First-principles data

SrAu2Ga2Sn [P-3m1] by r2SCAN => interband imaginary permittivity ε″ at 0.5 eV 41, interband imaginary permittivity ε″ at 0.75 eV 43, interband imaginary permittivity ε″ at 1 eV 40, interband imaginary permittivity ε″ at 1.25 eV 35, interband imaginary permittivity ε″ at 1.5 eV 23, interband imaginary permittivity ε″ at 2 eV 18
intermetallic CaTi2Ir2 [I4/mmm, tetragonal] by r2SCAN => interband imaginary permittivity ε″ at 0.5 eV 44, interband imaginary permittivity ε″ at 0.75 eV 30, interband imaginary permittivity ε″ at 1 eV 17, interband imaginary permittivity ε″ at 1.25 eV 16, interband imaginary permittivity ε″ at 1.5 eV 16, interband imaginary permittivity ε″ at 2 eV 13
lanthanum ruthenium boride LaRu3B2 [P6/mmm, hexagonal] by r2SCAN => interband imaginary permittivity ε″ at 3 eV 17, interband imaginary permittivity ε″ at 5 eV 9.0
yttrium scandium bismuth telluride YScBiTe [R3m, rhombohedral] by r2SCAN+rVV10 => interband imaginary permittivity ε″ at 0.5 eV 4.6, interband imaginary permittivity ε″ at 0.75 eV 19, interband imaginary permittivity ε″ at 1 eV 17, interband imaginary permittivity ε″ at 1.25 eV 11, interband imaginary permittivity ε″ at 1.5 eV 8.2, interband imaginary permittivity ε″ at 2 eV 12
intermetallic Li5Au6Sn [Immm, orthorhombic] by r2SCAN => interband imaginary permittivity ε″ at 0.5 eV 112, interband imaginary permittivity ε″ at 0.75 eV 60, interband imaginary permittivity ε″ at 1 eV 47, interband imaginary permittivity ε″ at 1.25 eV 46, interband imaginary permittivity ε″ at 1.5 eV 33, interband imaginary permittivity ε″ at 2 eV 19
Ti4CN3 [R-3m, rhombohedral] by r2SCAN => interband imaginary permittivity ε″ at 0.5 eV 78, interband imaginary permittivity ε″ at 0.75 eV 21, interband imaginary permittivity ε″ at 1 eV 8.4, interband imaginary permittivity ε″ at 1.25 eV 4.4, interband imaginary permittivity ε″ at 1.5 eV 2.6, interband imaginary permittivity ε″ at 2 eV 3.3
intermetallic Hf3Cu2Al7 [R-3m, rhombohedral] by r2SCAN => interband imaginary permittivity ε″ at 3 eV 20, interband imaginary permittivity ε″ at 5 eV 10
TiMo7 [P4/mmm] by r2SCAN => interband imaginary permittivity ε″ at 3 eV 23, interband imaginary permittivity ε″ at 5 eV 19
intermetallic Ni4Zn [R-3m, rhombohedral] by r2SCAN => interband imaginary permittivity ε″ at 3 eV 9.9, interband imaginary permittivity ε″ at 5 eV 7.9
gallium germanide Ga3Ge [I4/mmm, tetragonal] by r2SCAN => interband imaginary permittivity ε″ at 0.5 eV 90, interband imaginary permittivity ε″ at 0.75 eV 72, interband imaginary permittivity ε″ at 1 eV 56, interband imaginary permittivity ε″ at 1.25 eV 52, interband imaginary permittivity ε″ at 1.5 eV 48, interband imaginary permittivity ε″ at 2 eV 34
intermetallic Ta2VMn3 [P4/mmm, tetragonal] by r2SCAN => interband imaginary permittivity ε″ at 0.5 eV 3.9, interband imaginary permittivity ε″ at 0.75 eV 8.7, interband imaginary permittivity ε″ at 1 eV 17, interband imaginary permittivity ε″ at 1.25 eV 28, interband imaginary permittivity ε″ at 1.5 eV 37, interband imaginary permittivity ε″ at 2 eV 44
Cu4AuZn4 [I4/mmm] by r2SCAN => interband imaginary permittivity ε″ at 3 eV 9.5, interband imaginary permittivity ε″ at 5 eV 4.9
BaGeP [P21/m] by r2SCAN+rVV10 => interband imaginary permittivity ε″ at 0.5 eV 5.5, interband imaginary permittivity ε″ at 0.75 eV 4.0, interband imaginary permittivity ε″ at 1 eV 4.3, interband imaginary permittivity ε″ at 1.25 eV 7.6, interband imaginary permittivity ε″ at 1.5 eV 7.4, interband imaginary permittivity ε″ at 2 eV 6.3
intermetallic WPd12In3 [P4/mmm, tetragonal] by r2SCAN => interband imaginary permittivity ε″ at 0.5 eV 50, interband imaginary permittivity ε″ at 0.75 eV 54, interband imaginary permittivity ε″ at 1 eV 52, interband imaginary permittivity ε″ at 1.25 eV 49, interband imaginary permittivity ε″ at 1.5 eV 46, interband imaginary permittivity ε″ at 2 eV 26
scandium aluminum antimonide Sc5Al2Sb [I4/mcm, tetragonal] by r2SCAN => interband imaginary permittivity ε″ at 3 eV 8.8, interband imaginary permittivity ε″ at 5 eV 7.5
SrNi4Ga8 [I4/mmm] by r2SCAN => interband imaginary permittivity ε″ at 0.5 eV 65, interband imaginary permittivity ε″ at 0.75 eV 55, interband imaginary permittivity ε″ at 1 eV 46, interband imaginary permittivity ε″ at 1.25 eV 28, interband imaginary permittivity ε″ at 1.5 eV 24, interband imaginary permittivity ε″ at 2 eV 17
barium yttrium gold germanide BaYAu2Ge2 [P-3m1, trigonal] by r2SCAN => interband imaginary permittivity ε″ at 3 eV 8.4, interband imaginary permittivity ε″ at 5 eV 7.8
La2InF2 [I4/mmm] by r2SCAN => interband imaginary permittivity ε″ at 0.5 eV 4.5, interband imaginary permittivity ε″ at 0.75 eV 3.7, interband imaginary permittivity ε″ at 1 eV 14, interband imaginary permittivity ε″ at 1.25 eV 11, interband imaginary permittivity ε″ at 1.5 eV 8.7, interband imaginary permittivity ε″ at 2 eV 8.0
silver niobium selenide AgNbSe2 [P63/mmc, hexagonal] by r2SCAN => interband imaginary permittivity ε″ at 3 eV 11, interband imaginary permittivity ε″ at 5 eV 10
hafnium iridium silicide Hf4Ir7Si6 [Im-3m, cubic] by r2SCAN => interband imaginary permittivity ε″ at 0.5 eV 0.15, interband imaginary permittivity ε″ at 0.75 eV 0.22, interband imaginary permittivity ε″ at 1 eV 0.90, interband imaginary permittivity ε″ at 1.25 eV 2.8, interband imaginary permittivity ε″ at 1.5 eV 11, interband imaginary permittivity ε″ at 2 eV 13
intermetallic Ag8Au3 [C2/m, monoclinic] by r2SCAN => interband imaginary permittivity ε″ at 0.5 eV 77, interband imaginary permittivity ε″ at 0.75 eV 29, interband imaginary permittivity ε″ at 1 eV 11, interband imaginary permittivity ε″ at 1.25 eV 5.1, interband imaginary permittivity ε″ at 1.5 eV 2.9, interband imaginary permittivity ε″ at 2 eV 1.2
barium palladium platinum antimonide Ba2PdPt3Sb4 [P-4m2, tetragonal] by r2SCAN => interband imaginary permittivity ε″ at 0.5 eV 45, interband imaginary permittivity ε″ at 0.75 eV 29, interband imaginary permittivity ε″ at 1 eV 26, interband imaginary permittivity ε″ at 1.25 eV 22, interband imaginary permittivity ε″ at 1.5 eV 15, interband imaginary permittivity ε″ at 2 eV 8.8
Ti4AuC2P [P-6m2] by r2SCAN => interband imaginary permittivity ε″ at 0.5 eV 61, interband imaginary permittivity ε″ at 0.75 eV 40, interband imaginary permittivity ε″ at 1 eV 37, interband imaginary permittivity ε″ at 1.25 eV 28, interband imaginary permittivity ε″ at 1.5 eV 19, interband imaginary permittivity ε″ at 2 eV 12
intermetallic Ba3Rh2Hg2 [C2/m, monoclinic] by r2SCAN => interband imaginary permittivity ε″ at 0.5 eV 40, interband imaginary permittivity ε″ at 0.75 eV 30, interband imaginary permittivity ε″ at 1 eV 26, interband imaginary permittivity ε″ at 1.25 eV 17, interband imaginary permittivity ε″ at 1.5 eV 15, interband imaginary permittivity ε″ at 2 eV 16